At the r²SCAN level, Zn$_2$Au$_2$Ba (I4/mmm, tetragonal) shows an E$_f$ of -0.54 eV per atom.
At the r²SCAN level, Ir$_2$RuCo (I4/mmm, tetragonal) shows an E$_f$ of 0.05 eV per atom.
According to r²SCAN, Pt$_2$Pd$_3$Sr$_8$ (Cmmm, orthorhombic) has an E$_f$ of -0.59 eV per atom.
According to r²SCAN, Zr3TiN4 (Pm-3m) has an E$_f$ of -1.89 eV per atom.
According to r²SCAN+U, ordered Na$_{0.5}$Li$_{0.5}$NiF$_3$ (R3, rhombohedral) has an E$_f$ of -2.61 eV per atom.
At the r²SCAN+rVV10 level, AuRbI$_2$Cl$_2$ (P2$_1$/c, monoclinic) shows an E$_f$ of -0.85 eV per atom.
At the r²SCAN level, ordered Mg$_{1.75}$Zn$_{0.25}$In$_3$ (P$\bar{1}$, triclinic) shows an E$_f$ of -0.05 eV per atom.
According to r²SCAN+rVV10, ThPbCl$_6$ (R$\bar{3}$, rhombohedral) has an E$_f$ of -2.09 eV per atom.
At the r²SCAN level, CuTa$_3$ (Cmmm, orthorhombic) shows an E$_f$ of 0.07 eV per atom.
At the r²SCAN+U level, PuLaK$_2$O$_6$ (Fm$\bar{3}$m, cubic) shows an E$_f$ of -2.68 eV per atom.
According to r²SCAN+rVV10, Cs2KSbBr6 (P21/c) has an E$_f$ of -1.52 eV per atom.
At the r²SCAN+rVV10 level, Y$_4$SiSbSe$_2$ (P2/m, monoclinic) shows an E$_f$ of -1.64 eV per atom.
At the r²SCAN+U level, PtCuAgO$_4$ (Imma, orthorhombic) shows an E$_f$ of -0.60 eV per atom.
At the r²SCAN+rVV10 level, URaBr$_6$ (Cc, monoclinic) shows an E$_f$ of -1.90 eV per atom.
According to r²SCAN+rVV10, AlCsH (R$\bar{3}$m, rhombohedral) has an E$_f$ of -0.15 eV per atom.
According to r²SCAN, Y$_6$PSe$_2$S$_3$ (C2/m, monoclinic) has an E$_f$ of -2.15 eV per atom.